formula  symmetry  method  remark  result
TlZnRhI6  P312  PET-MAD-S 1.6 (machine-learned potential)  -  G_H 6.76 GPa; VRH Young's modulus 17.60 GPa; elastic stiffness c11 37.36 GPa; elastic stiffness c12 15.80 GPa; elastic stiffness c13 9.67 GPa; elastic stiffness c33 12.45 GPa
SnHfSi₂O₈  Cmm2, no. 35  PET-OMAD-S (machine-learned potential)  -  G_H 130.8 GPa; VRH Young's modulus 330.4 GPa; Poisson's ratio (Hill) 0.263; polycrystalline P-wave velocity 7.800 km s⁻¹; transverse wave speed c_T in a polycrystalline solid 4.422 km s⁻¹; Debye temperature derived from elastic moduli 680.4 K
CsRbAgSb  P2₁/m, no. 11  SevenNet-0+D3(BJ) (machine-learned potential)  doubtful: it relaxed to a cell whose proportions differ from the given one's by over 8%  G_H 7.03 GPa; VRH Young's modulus 18.42 GPa; Poisson's ratio (Hill) 0.309; polycrystalline P-wave velocity 2.293 km s⁻¹; transverse wave speed c_T in a polycrystalline solid 1.205 km s⁻¹; Debye temperature derived from elastic moduli 118.9 K
Y₃PdZn₂  P4/mmm, no. 123  MACE-MPA-0 (machine-learned potential)  -  G_H 31.90 GPa; VRH Young's modulus 82.01 GPa; elastic stiffness c11 102.3 GPa; elastic stiffness c12 48.84 GPa; elastic stiffness c13 46.30 GPa; elastic stiffness c33 88.16 GPa
Zr₂PtS₃Se₃  P3m1, no. 156  rVV10  -  G_H 25.23 GPa; VRH Young's modulus 62.75 GPa; elastic stiffness c11 129.2 GPa; elastic stiffness c12 32.42 GPa; elastic stiffness c13 16.00 GPa
TiRuCN  R3̄m, no. 166  PET-OMAD-S (machine-learned potential)  -  G_H 94.60 GPa; VRH Young's modulus 253.0 GPa; elastic stiffness c11 467.7 GPa; elastic stiffness c12 167.0 GPa; elastic stiffness c13 200.9 GPa; elastic stiffness c33 299.2 GPa
ordered In₀.₅Ga₀.₅S  P2₁/m, no. 11  MACE-MPA-0 (machine-learned potential)  -  G_H 4.91 GPa; VRH Young's modulus 12.72 GPa; Poisson's ratio (Hill) 0.294; polycrystalline P-wave velocity 2.240 km s⁻¹; transverse wave speed c_T in a polycrystalline solid 1.210 km s⁻¹; Debye temperature derived from elastic moduli 128.3 K
Ti₃VRh₂Pt₂  Fmmm, no. 69  MACE-MPA-0 (machine-learned potential)  not the ground state  G_H 69.09 GPa; VRH Young's modulus 185.2 GPa; highest zone-center phonon frequency of the computed cell 275.5 1/cm; ΔE_mix vs. P4/mmm V₂RhPt and P4/mmm Ti₂RhPt 14.87 meV per atom; Poisson's ratio (Hill) 0.340; polycrystalline P-wave velocity 5.106 km s⁻¹